Simulation summary

Formula & System & Functional & Remark & Initial-state ΔBE(Zn 1s) vs. the Zn mean in the defect-free film [eV] & Initial-state ΔBE(Zn 1s) vs. the same atom without the defect [eV] \\
\hline
amorphous In-Zn mixed oxide with a molar In-to-Zn ratio of 1:1 & Zn atom (bonded to 4 O; 3.32 Å from the defect) at interstitial H (charge -1; as H on metal; nearest metals Zn at 1.7 Å, In at 1.9 Å, Zn at 2.9 Å, Zn at 3.3 Å and Zn at 3.4 Å) & r2SCAN meta-GGA & not checked against measurements; a learned potential made the glass; usually not the lowest form at this charge; includes a lasting rearrangement of the glass; without the cell's charged background, about 0.2 eV higher per unit of positive charge; with the core hole its sign may differ & 0.41 & 0.08 \\
amorphous Ga-Zn mixed oxide with a molar Ga-to-Zn ratio of 1:5 & Zn atom (bonded to 4 O; 3.95 Å from the defect) at interstitial H (charge -1; as a hydroxyl; nearest metals Zn at 2.2 Å, Zn at 2.3 Å, Zn at 2.3 Å, Zn at 2.4 Å and Zn at 2.5 Å) & r2SCAN meta-GGA & not checked against measurements; a learned potential made the glass; it may ionize in a larger cell; metals trap two of the electrons, and in HSE06 such forms are almost never as stable as charge +1; without the cell's charged background, about 0.2 eV higher per unit of positive charge; with the core hole its sign may differ & 0.09 & 0.06 \\